Calculated properties

Compound & Space group & Functional & Result \\
\hline
V₂Si₂O₇ & No. 2 & HSE06 & largest magnitude of the magnetisation integrated over one V-centred atomic sphere 1.55 Bohr magnetons \\
NbPdZn & No. 63 & r2SCAN & Nb 4d projected DOS at the Fermi level (states/eV per Nb atom) 0.72; Pd 4d projected DOS at the Fermi level (states/eV per Pd atom) 0.20; Zn 3d projected DOS at the Fermi level (states/eV per Zn atom) 0.010 \\
Mn₅Al & No. 65 & r2SCAN & NN Mn–Mn separation 2.63 Å; Mn–Al nearest-neighbor distance 2.67 Å \\
MgTi₂O₄ & No. 4 & r2SCAN+U & max. atomic-sphere spin moment m_s 0.65 Bohr magnetons; energy by which the best altermagnetic configuration is favored over the best non-altermagnetic one -66 meV per magnetic atom \\
AuGaBr₅ & No. 15 & r2SCAN+rVV10 & avg. Bader vol. (Au) 24.2 Å^3; avg. Bader vol. (Ga) 13.1 Å^3; avg. Bader vol. (Br) 36.1 Å^3 \\
Ca5Ag4Al & P4/mmm & r2SCAN & compression modulus 40 GPa \\
NiPd₃Sn₂ & No. 72 & r2SCAN & maximum ρλ over the transport axes 43.3 ×10⁻¹⁶ Ω m² \\
Ba₃ZnSi₃ & No. 44 & r2SCAN & C11 90.6 GPa; C12 14.8 GPa; C13 16.0 GPa; C22 77.5 GPa; C23 24.7 GPa; C33 64.6 GPa \\
Y2NiGa3 & Cm & r2SCAN & average interband ε₂ between 800 and 2500 nm 32 \\
SrAg₁₁Zn & No. 12 & r2SCAN & mean Bader charge on strontium atoms 1.44 e; mean Bader charge on silver atoms -0.15 e; mean Bader charge on zinc atoms 0.24 e \\
Cm3Si6N11 & P4bm & r2SCAN & Si–N nearest-neighbor distance 1.68 Å; d_NN(Cm–N) 2.43 Å \\
Pb2Tb2O7 & Fd-3m & r2SCAN & E_f -2.33 eV/atom \\